Computed values

Calculations on I6 Mg2 V1 in P-31m, trigonal with HSE06+D3(BJ) yield a calculated widest gap near the Fermi level of 3.847 eV, a calculated gap between filled and empty levels of 3.847 eV and a largest spin moment on one atom of 2.805 μB.
Calculations on O12 V5 in P1, triclinic with r2SCAN (remark: doubtful) yield a calculated widest gap near the Fermi level of 1.522 eV.
With HSE06, we obtain for As10 B23 Hg2 P10 Sb5 in C2, monoclinic (distant pair) a calculated widest gap near the Fermi level of 0.407 eV and a calculated gap between filled and empty levels of 0.407 eV.
Calculations on a substitutional As impurity at the O site in Ag1 C1 N1 O1 in P2_1/m, monoclinic (1 in every 8 substituted) with DD-PBE0 yield a calculated widest gap near the Fermi level of 2.007 eV, a calculated gap between filled and empty levels of 1.917 eV, a net spin moment of the cell of 1 μB and a largest spin moment on one atom of 0.295 μB.